DFT results

MoF$_{4}$ adsorbate on a Mo/Si-terminated (110) slab of tetragonal MoSi$_{2}$ by rev-vdW-DF2 → shortest bond from adsorbate Mo to surface Si 2.50 Å, shortest bond from adsorbate Mo to surface Mo 2.95 Å, shortest bond from adsorbate F to surface Mo 2.21 Å, longest Mo-F bond length within the adsorbate 2.02 Å
MoO$_{2}$Cl$_{2}$ adspecies on the Si termination of Mo$_{5}$Si$_{3}$(110) by rev-vdW-DF2 → shortest bond from adsorbate Mo to surface Si 2.49 Å, shortest bond from adsorbate Mo to surface Mo 2.91 Å, shortest bond from adsorbate Cl to surface Mo 2.52 Å, shortest bond from adsorbate O to surface Si 1.66 Å, Mo-Cl bond length within the adsorbate 2.56 Å, Mo-O bond length within the adsorbate 1.99 Å
MoOI$_{3}$ adspecies on the Si termination of Mo$_{3}$Si(110) by rev-vdW-DF2 → shortest bond from adsorbate Mo to surface Si 2.46 Å, shortest bond from adsorbate Mo to surface Mo 2.68 Å, shortest bond from adsorbate I to surface Si 2.83 Å, shortest bond from adsorbate I to surface Mo 2.92 Å, shortest bond from adsorbate O to surface Si 1.73 Å, shortest bond from adsorbate O to surface Mo 2.16 Å